Simulation summary

PET-OMat-S (machine-learned potential) run on CoPtNi6Si8 [Pm, #6], ε_biax = -3% in the (001) plane finished: strain energy per atom = 16.38 meV per atom, mean in-plane normal stress in the tension-positive convention = -7.287 GPa
PET-MAD-S 1.6 (machine-learned potential) run on PtAgCuAl [Pmmm], +1.6% biaxial strain in the (001) plane, other dimensions held finished: strain energy per atom = 7.524 meV per atom, mean in-plane normal stress in the tension-positive convention = 5.032 GPa
r2SCAN+D3(BJ) run on V2CAs2 [R-3m, #166], ε_biax = +0.75% in the (0001) plane finished: strain energy per atom = 1.448 meV per atom, mean in-plane normal stress in the tension-positive convention = 2.195 GPa
MACE-MPA-0 (machine-learned potential) run on Zn4SeTe2S [Cm, #8], uniaxially strained by +1.6% along [001], zero transverse strain finished: strain energy per atom = 1.648 meV per atom, uniaxial normal stress (compression negative) = 1.282 GPa
SevenNet-0 (machine-learned potential) run on ZrCoSi [Pnma, #62], ε_biax = +1.2% in the (010) plane finished: strain energy per atom = 2.279 meV per atom, mean in-plane normal stress in the tension-positive convention = 2.006 GPa
PET-OMat-S (machine-learned potential) run on Nb7Ge [I4/mmm, #139], uniaxial strain ε = -1.5% along [110] finished: strain energy per atom = 1.104 meV per atom, uniaxial normal stress (compression negative) = -1.333 GPa
r2SCAN meta-GGA run on In7PAs4Sb2 [R3m, #160], ε_biax = +3% in the (10-10) plane finished: strain energy per atom = 15.77 meV per atom, mean in-plane normal stress in the tension-positive convention = 2.788 GPa
EAM (force field) run on TiCo5 [Cm, #8], ε_biax = -0.75% in the (010) plane finished: strain energy per atom = 0.628 meV per atom, mean in-plane normal stress in the tension-positive convention = -1.047 GPa
GGA-PBEsol run on LaIn2BiSe4 [P2/m, #10], ε_biax = +1.2% in the (010) plane finished: strain energy per atom = 1.791 meV per atom, mean in-plane normal stress in the tension-positive convention = 0.853 GPa
GGA-PBEsol run on Sr4Ni3PdIn4 [Pm, #6], ε_biax = -2% in the (010) plane (remark: doubtful) finished: strain energy per atom = 4.923 meV per atom
r2SCAN meta-GGA run on CaMn2O5 [Pmmn], +3% uniaxial strain along [001], other dimensions held (remark: doubtful) finished: strain energy per atom = 2.163 meV per atom
GGA-PBEsol run on BaSrO2 [P-6m2, #187], uniaxial strain ε = -2% along [11-20] finished: strain energy per atom = 2.447 meV per atom, uniaxial normal stress (compression negative) = -2.076 GPa
PET-OMat-S (machine-learned potential) run on Ba2MnSe4 [Fmmm, #69], uniaxial strain ε = -2% along [100] (remark: not the ground state) finished: strain energy per atom = 1.850 meV per atom, uniaxial normal stress (compression negative) = -1.054 GPa
SevenNet-l3i5 (machine-learned potential) run on Pb3P2Se6 [P-3], -1% uniaxial strain along [1-100] finished: strain energy per atom = 0.195 meV per atom, uniaxial normal stress (compression negative) = -0.206 GPa
HISS run on Mn2AlB2 MAB phase [Cmmm, #65], ε_biax = +1.2% in the (100) plane (remark: doubtful) finished: strain energy per atom = 0.066 meV per atom, mean in-plane normal stress in the tension-positive convention = 1.176 GPa
SevenNet-0+D3(BJ) (machine-learned potential) run on W3MoS8 [Imm2], -1% biaxial strain in the (010) plane finished: strain energy per atom = 3.151 meV per atom, mean in-plane normal stress in the tension-positive convention = -2.996 GPa
PET-OMat-S+D3(BJ) (machine-learned potential) run on Mo3S4Se2 [Cm], -1.5% biaxial strain in the (001) plane finished: strain energy per atom = 3.393 meV per atom, mean in-plane normal stress in the tension-positive convention = -2.051 GPa
MACE-MPA-0+D3(BJ) (machine-learned potential) run on ScAl2Ga2N5 [I-4m2, #119], ε_biax = -1% in the (001) plane finished: strain energy per atom = 1.451 meV per atom, mean in-plane normal stress in the tension-positive convention = -2.055 GPa
MACE-MPA-0 (machine-learned potential) run on Nb2AlN [P63/mmc], -2.4% biaxial strain in the (10-10) plane finished: strain energy per atom = 12.27 meV per atom, mean in-plane normal stress in the tension-positive convention = -6.173 GPa
PET-OMAD-S (machine-learned potential) run on Y2WMoGe2C [Cm, #8], uniaxial strain ε = +1.5% along [001] finished: strain energy per atom = 1.145 meV per atom, uniaxial normal stress (compression negative) = 1.302 GPa
PET-OMat-S (machine-learned potential) run on RuCoNiCu2Al5 [Amm2], -3.6% uniaxial strain along [001] finished: strain energy per atom = 10.74 meV per atom, uniaxial normal stress (compression negative) = -7.358 GPa
r2SCAN+D3(BJ) run on Ca2PbCl6 [P-31m, #162], +1.5% biaxial strain in (0001), no Poisson relaxation finished: strain energy per atom = 1.856 meV per atom, mean in-plane normal stress in the tension-positive convention = 0.886 GPa
PET-OMAD-S (machine-learned potential) run on Zr3TiC2Sn2 [P3m1, #156], uniaxially strained by +3.6% along [11-20], zero transverse strain finished: strain energy per atom = 13.93 meV per atom, uniaxial normal stress (compression negative) = 7.168 GPa
HSE06 hybrid DFT run on Zn7Cu [Fmmm], -4.5% biaxial strain in the (010) plane finished: strain energy per atom = 11.56 meV per atom, mean in-plane normal stress in the tension-positive convention = -2.296 GPa
MACE-MPA-0 (machine-learned potential) run on Fe2Mo [P63/mmc], +0.75% biaxial strain in the (11-20) plane finished: strain energy per atom = 1.668 meV per atom, mean in-plane normal stress in the tension-positive convention = 2.851 GPa
r2SCAN meta-GGA run on LiYbAg2Sb2 [P-3m1, #164], ε_biax = -1.5% in the (0001) plane (remark: doubtful) finished: strain energy per atom = 3.731 meV per atom
r2SCAN meta-GGA run on K4Ta3NbO12 [Im-3m, #229], ε_biax = +2% in the (111) plane finished: strain energy per atom = 11.25 meV per atom, mean in-plane normal stress in the tension-positive convention = 7.208 GPa
r2SCAN meta-GGA run on K2NaLaF6 [I4/m, #87], ε_biax = +1.5% in the (001) plane finished: strain energy per atom = 0.976 meV per atom, mean in-plane normal stress in the tension-positive convention = 0.922 GPa
SevenNet-l3i5 (machine-learned potential) run on Si2CN4 [Aea2], -0.5% uniaxial strain along [010] finished: strain energy per atom = 0.377 meV per atom, uniaxial normal stress (compression negative) = -1.794 GPa
PET-OMAD-S+D3(BJ) (machine-learned potential) run on B7N3P3As [Imm2], +2.4% uniaxial strain along [001], other dimensions held finished: strain energy per atom = 7.480 meV per atom, uniaxial normal stress (compression negative) = 10.65 GPa
GGA-PBEsol run on Ga3NAs2 [I-4m2, #119], +1.6% biaxial strain in (001), no Poisson relaxation finished: strain energy per atom = 5.874 meV per atom, mean in-plane normal stress in the tension-positive convention = 3.138 GPa
GGA-PBEsol run on RuAl2 [Fddd], +2.4% uniaxial strain along [010] finished: strain energy per atom = 7.052 meV per atom, uniaxial normal stress (compression negative) = 6.666 GPa